Nb3Ru5Ir4 (Pmmm)
functional: r²SCAN
density: 14.68 g/cm³
mean distance to the nearest neighbour: 2.738 Å
lattice constant a: 3.884 Å
lattice constant b: 3.887 Å
lattice constant c: 11.63 Å
mean distance from the Ir site to its 12 nearest neighbours: 2.747 Å